DFT results

formula & case & functional & remark & result \\
\hline
SiO2(101) (α-cristobalite, 4.9 single silanols/nm²) & band of the bend of OH bonded to Hf and Si (one mode per cell) at the reacting site after the step O-HfCl3* + H2O2 → O-HfCl2(OOH)* + HCl (earlier: HfCl4 binds at O-H and loses Cl as HCl), supercell cross-section 1.6 nm² & HSE06-D3(BJ) & not checked against measurements; the product may have lower forms & absolute IR intensity A per cell (E-field perpendicular to the surface) 120 km/mol \\
β-Si3N4(0001) with 6.0 NH2/nm² and 6.0 NH/nm² & band of the scissor of NH2 bonded to Si (one mode per cell) at the reacting site after the step N-HfCl2(NH2)* + NH3 → N-HfCl(NH2)2* + HCl (earlier: HfCl4 binds at N-H and loses Cl as HCl, then NH3 replaces the grafted group's Cl with NH2, releasing HCl), supercell cross-section 1.5 nm² & rev-vdW-DF2 & not checked against measurements; the product may have lower forms & absolute IR intensity A per cell (E-field perpendicular to the surface) 19 km/mol \\
bare silicon (001) surface with a 2×1 reconstruction & band of the rock of AsH2 bonded to Si (one mode per cell) at the reacting site after the step AsH3(g) → AsH2* + H* (at neighbouring atoms of two dimers in one row (bare Si and bare Ge)), supercell cross-section 2.4 nm² & DFT (PBEsol) & not checked against measurements; the product may have lower forms & absolute IR intensity A per cell (E-field perpendicular to the surface) 3.2 km/mol \\
clean Mo(110) & band of the umbrella of CH3 bonded to Al (one mode per cell) at the reacting site after the step AlMe2(OiPr) → AlMe(OiPr)* + Me*, supercell cross-section 1.1 nm² & DFT (PBEsol) & not checked against measurements; the product may have lower forms & absolute IR intensity A per cell (E-field perpendicular to the surface) 12 km/mol \\
hydroxylated m-ZrO2(001) (7.5 μ-OH per nm²) & band of the Mo-O stretch of O bonded to Mo (one mode per cell) at the reacting site after the step O-H* + MoO2Cl2 → O-MoO2Cl* + HCl, supercell cross-section 1.1 nm² & DFT (PBEsol) & not checked against measurements; the product may have lower forms; rough, from few k-points & in-plane IR intensity per cell (x + y) 54 km/mol \\
clean Ru(0001) & band of the C-H stretch of CH3 bonded to Al and Ru (one mode per cell) at the reacting site after the step AlMe3 → AlMe2* + Me*, supercell cross-section 1.0 nm² & r2SCAN+rVV10 & not checked against measurements; the product may have lower forms & absolute IR intensity A per cell (E-field perpendicular to the surface) 6.7 km/mol \\
hydroxylated bixbyite Y2O3(111) slab carrying 3.1 bridge-bonded OH per nm² & band of the Mo-Cl stretch of Cl bonded to Mo (mixed with the skeletal bend at Mo bonded to Cl and three O; one mode per cell) at the reacting site after the step O-H* + MoO2Cl2 → O-MoO2Cl* + HCl, supercell cross-section 1.9 nm² & DFT (PBEsol) & not checked against measurements; the product may have lower forms; rough, from few k-points & in-plane IR intensity per cell (x + y) 6.6 km/mol \\
amorphous HfO2 with 6.7 F per nm² & band of the symmetric Hf-F stretch of F bonded to two Hf (one mode per cell), 1.2 nm² cell & rev-vdW-DF2 & not checked against measurements; one small patch, and a learned potential made the glass & absolute IR intensity A per cell (E-field perpendicular to the surface) 6.5 km/mol \\